Simulation summary

When the (110) surface plane of MnGeO4 [Cmmm] (terminated by O over Mn, from the bulk band edges) is calculated with r2SCAN+U, the VBM depth below vacuum is 7.96 eV.

We ran r2SCAN on a learned potential's paths on strontium vacancy migration in HfSrO3 [Pnma] (ion charge: 2, path: the easiest) and found that its diffusion energy barrier is 3.46 eV.

When CuSr2O3 [Immm] is calculated with r²SCAN, the distance to the convex hull is 0.0 meV per atom, the cohesive energy is 4.99 eV atom⁻¹ and the mass per unit volume is 5.48 g cm⁻³.

When Sn2P2S6 [R-3] is calculated with r2SCAN+rVV10, the electron affinity of the monolayer is 4.08 eV, the monolayer thickness between outermost atomic centers is 3.33 angstrom, the strain ε of the layer when freed from the bulk is 0.0 %, the layer-to-layer distance in the crystal is 6.40 angstrom and the closest interlayer contact distance is 3.68 angstrom.

When Al on Sn's site in Ca2PtSnO6 [P21/c] is calculated with HSE06 (remark: further charges may be stable), the (-1/0) CTL above the VBM is 0.32 eV and the (-1/0) CTL below the CBM is 2.44 eV.

When F_Se in Cu3PSe3S [Cm] (4b site (0.14, 0.26, 0.26), under growth conditions most favorable to the defect) is calculated with r2SCAN with HSE06 band edges, the defect formation energy ΔHD,q (q = -1, EF = EV) is 1.95 eV.

We ran r²SCAN on the (10-11) surface plane of Ga2Pd2MgSc [P-3m1] (terminated by a half-occupied layer of Sc over Ga) and found that its surface energy per unit area is 1.36 J m⁻².

When N_S in NbS3-I [P-1] (site multiplicity 2, Wyckoff letter i, coordinates 0.04, 0.13, 0.84) is calculated with r2SCAN+rVV10 with HSE06 band edges, the (0/+1) CTL above the VBM is 0.50 eV, the (0/+1) CTL below the CBM is 0.60 eV, the (-1/0) CTL above the VBM is 0.92 eV and the (-1/0) CTL below the CBM is 0.17 eV.